DFT results

crystal	space group	system	functional	remark	substitutional energy [eV]
GaAlP2	P-4m2	Cd substituting for Ga, 1 in 8	revPBE+D3(BJ)	doubtful: it includes the strain energy of another functional's geometry	1.81
Ge2HfO8Zr	C2, no. 5	In on the Ge site (In_Ge) (site 1 of 2), 1 in 4	PET-OMat-S (machine-learned potential)	-	2.56
MgCl2	P42/mnm	S substituting for Cl, under -1% of biaxial strain in the (001) plane, 1 in 16	DFT (PBE)	-	2.70
thallium aluminum fluoride TlAlF4	I4/mcm, no. 140	Ge on the Al site (Ge_Al), 1 in 4	DFT (PBE)	-	6.44
Pt2GeSi	Pmc21	In substituting for Ge, 1 in 8	DFT-LDA	-	0.04
InGa2AlO6	R3	Cd substituting for In, 1 in 4	PET-OMat-S+D3(BJ) (machine-learned potential)	-	2.18
Na3Li3Bi2 intermetallic	P-6m2, no. 187	Te on the Bi site (Te_Bi) (next to 2 Li and 9 Na), 1 in 6	PET-OMat-S+D3(BJ) (machine-learned potential)	-	-1.28
6H-SeZn	P6_3mc, no. 186	Al on the Zn site (Al_Zn) (site 1 of 3), 1 in 18	DFT (PBEsol)	doubtful	0.98